formula, space group, case, expt., functional, remark, result
cubic MnAl, "Pm3̄m, cubic", +1.6% biaxial strain parallel to (001), "unstrained MnAl (τ, P4/mmm): ordered moment = 1.94 μB (for Mn)", DFT-PBEsol, -, electronic density of states near the Fermi level (within about 0.2 eV) 0.972 states/eV per atom; mean carrier speed at the Fermi energy 2.775 10⁵ m/s; spin polarization P close to the Fermi level -80.69 %; maximum atom-resolved spin moment 1.842 Bohr magnetons; energy difference ΔE with respect to the unstrained lattice -0.423 meV atom⁻¹; average in-plane stress (σxx + σyy)/2 (tensile > 0) 0.618 GPa
Cd2SnZnO4, P2/m, at 16 GPa, -, SOGGA, -, electronic density of states near the Fermi level (within about 0.2 eV) 0.116 states/eV per atom
monoclinic Ba₂PtCu, "P2₁/m, monoclinic", -, -, DFT-HSE06, -, "electronic density of states near the Fermi level (within about 0.2 eV) 0.470 states/eV per atom; Hill shear modulus 13.78 GPa; polycrystalline Young's modulus (Hill) 34.77 GPa; energy relative to the R3m phase 26.78 meV atom⁻¹; VRH Poisson's ratio 0.262; speed of sound (longitudinal, polycrystalline) 2.474 km s⁻¹"
rhombohedral WB₂, "R3̄m, rhombohedral", -, -, DFT (LDA), -, electronic density of states near the Fermi level (within about 0.2 eV) 0.134 states/eV per atom
monoclinic WPt₂Se₃Te₃, "Cm, monoclinic", external pressure of 4 GPa, -, GAM, -, electronic density of states near the Fermi level (within about 0.2 eV) 0.621 states/eV per atom
hexagonal ZnAuSb, "P6₃mc, hexagonal", -, -, DFT-PBEsol, -, electronic density of states near the Fermi level (within about 0.2 eV) 0.387 states/eV per atom
tetragonal Cd₆LaSc, "P4/mmm, tetragonal", -, -, M06-SX, -, electronic density of states near the Fermi level (within about 0.2 eV) 0.284 states/eV per atom
hexagonal Lu₆ZnIn₂, "P6̄2m, hexagonal", -, -, DFT-PBEsol, -, electronic density of states near the Fermi level (within about 0.2 eV) 1.409 states/eV per atom
orthorhombic Pt₃Ag₅, "Cmmm, orthorhombic", strained +2.25% in shear between [100] and [010], -, DFT-HSE06, -, electronic density of states near the Fermi level (within about 0.2 eV) 0.343 states/eV per atom; energy difference ΔE with respect to the unstrained lattice 1.619 meV atom⁻¹; shear stress 1.376 GPa
HfPdCoGa, F-43m, -, -, DFT-PBEsol, -, electronic density of states near the Fermi level (within about 0.2 eV) 0.737 states/eV per atom; mean carrier speed at the Fermi energy 3.473 10⁵ m/s; spin polarization P close to the Fermi level -10.42 %; Hill shear modulus 26.03 GPa; polycrystalline Young's modulus (Hill) 74.46 GPa; elastic stiffness constant C11 189.6 GPa
rhombohedral GaCoF₆, "R3̄, rhombohedral", -1.5% [0001] uniaxial strain, -, DFT-PBEsol, -, electronic density of states near the Fermi level (within about 0.2 eV) 0.768 states/eV per atom; spin polarization P close to the Fermi level -100 %; maximum atom-resolved spin moment 3.111 Bohr magnetons; energy difference ΔE with respect to the unstrained lattice 0.734 meV atom⁻¹; uniaxial stress (tension positive) -1.280 GPa
orthorhombic Cr₅Pb, "Cmmm, orthorhombic", -, -, DFT-PBEsol, -, electronic density of states near the Fermi level (within about 0.2 eV) 0.648 states/eV per atom
Ti4PbC2Se, P-6m2, on the lattice of Zr4PbC2Se, -, DFT-PBEsol, -, electronic density of states near the Fermi level (within about 0.2 eV) 0.548 states/eV per atom
monoclinic Cu₂InGa₄, "C2/m, monoclinic", -3% biaxial strain parallel to (100), -, vdW-DF-cx, -, electronic density of states near the Fermi level (within about 0.2 eV) 0.317 states/eV per atom
trigonal ordered Zr₀.₅Ti₀.₅SeTe, "P3m1, trigonal", -, -, optB88-vdW, -, electronic density of states near the Fermi level (within about 0.2 eV) 0.310 states/eV per atom
orthorhombic Cr₂Co₃Ir₃, "Fmmm, orthorhombic", +0.75% [100] uniaxial strain, -, DFT-PBEsol, doubtful, electronic density of states near the Fermi level (within about 0.2 eV) 0.995 states/eV per atom; spin polarization P close to the Fermi level 24.35 %; maximum atom-resolved spin moment 1.496 Bohr magnetons; energy difference ΔE with respect to the unstrained lattice 0.789 meV atom⁻¹; uniaxial stress (tension positive) 2.559 GPa
AsTe, Fm-3m, +1.2% shear strain between [001] and [110], -, SCAN, -, electronic density of states near the Fermi level (within about 0.2 eV) 0.482 states/eV per atom; mean carrier speed at the Fermi energy 16.27 10⁵ m/s
TiV2Mo, Immm, -, -, DFT-PBEsol, -, "electronic density of states near the Fermi level (within about 0.2 eV) 1.371 states/eV per atom; mean carrier speed at the Fermi energy 3.053 10⁵ m/s; Hill shear modulus 59.22 GPa; polycrystalline Young's modulus (Hill) 160.6 GPa; VRH Poisson's ratio 0.356; speed of sound (longitudinal, polycrystalline) 6.092 km s⁻¹"
Nb3AlN, Cmcm, -, -, SCAN+rVV10, -, electronic density of states near the Fermi level (within about 0.2 eV) 0.533 states/eV per atom
Sr2TiBiSe6, R-3, -, -, r²SCAN+rVV10, -, electronic density of states near the Fermi level (within about 0.2 eV) 0.623 states/eV per atom
monoclinic ordered Ge₀.₈Si₀.₂C, "Cm, monoclinic", +1% [010] uniaxial strain, -, GFN1-xTB (tight binding), -, electronic density of states near the Fermi level (within about 0.2 eV) 0.115 states/eV per atom
Nb3Co3Ge2Si, P-62m, -, -, mBEEF, -, electronic density of states near the Fermi level (within about 0.2 eV) 0.587 states/eV per atom; spin polarization P close to the Fermi level 18.44 %; maximum atom-resolved spin moment 0.579 Bohr magnetons
orthorhombic RaSr₂PdO₅, "Immm, orthorhombic", "+1.6% strain along [010], no Poisson relaxation", -, DFT-PBEsol, -, electronic density of states near the Fermi level (within about 0.2 eV) 0.422 states/eV per atom; energy difference ΔE with respect to the unstrained lattice 2.038 meV atom⁻¹; uniaxial stress (tension positive) 2.919 GPa
monoclinic K₂Ag₂CuPdS₄, "Cm, monoclinic", -, -, DFT-PBEsol, doubtful: the cell's symmetry or starting geometry may have kept it from a lower structure, electronic density of states near the Fermi level (within about 0.2 eV) 0.303 states/eV per atom
orthorhombic PdNiPtSi₂, "Pmc2₁, orthorhombic", +2.4% biaxial strain parallel to (100), -, rMS-RPBEl, -, electronic density of states near the Fermi level (within about 0.2 eV) 0.204 states/eV per atom
hexagonal Cu₆In₂BiSb, "P6̄m2, hexagonal", -, -, DFT (LDA), "doubtful: the k-mesh, or the interpolation on it, may be too coarse", electronic density of states near the Fermi level (within about 0.2 eV) 0.407 states/eV per atom
cubic Y₃Tl, "Pm3̄m, cubic", "(111)-plane biaxial strain: +1.5%, cell clamped out of plane", -, DFT (LDA), -, electronic density of states near the Fermi level (within about 0.2 eV) 1.534 states/eV per atom; mean carrier speed at the Fermi energy 2.218 10⁵ m/s; energy difference ΔE with respect to the unstrained lattice 4.840 meV atom⁻¹; average in-plane stress (σxx + σyy)/2 (tensile > 0) 1.824 GPa
PdSe, P63mc, -, -, rVV10, -, electronic density of states near the Fermi level (within about 0.2 eV) 0.935 states/eV per atom; mean carrier speed at the Fermi energy 4.407 10⁵ m/s; energy relative to the R3̄m phase 132.8 meV atom⁻¹
Ti2RuAl2, R3m, -, -, EV93, -, electronic density of states near the Fermi level (within about 0.2 eV) 0.713 states/eV per atom
orthorhombic CrPt, "Pmma, orthorhombic", in the VPt lattice, -, DFT-HSE06, -, electronic density of states near the Fermi level (within about 0.2 eV) 0.426 states/eV per atom; mean carrier speed at the Fermi energy 6.396 10⁵ m/s
rhombohedral ordered Ge₀.₅Si₃.₅C, "R3m, rhombohedral", -0.5% biaxial strain parallel to (112̄0), -, DFT-PBEsol, -, electronic density of states near the Fermi level (within about 0.2 eV) 0.109 states/eV per atom; energy difference ΔE with respect to the unstrained lattice 0.614 meV atom⁻¹; average in-plane stress (σxx + σyy)/2 (tensile > 0) -1.211 GPa
tetragonal Cu₄Fe₃Ni, "P4̄m2, tetragonal", -, -, DFT-PBEsol, doubtful, electronic density of states near the Fermi level (within about 0.2 eV) 0.691 states/eV per atom; spin polarization P close to the Fermi level -46.39 %; maximum atom-resolved spin moment 2.662 Bohr magnetons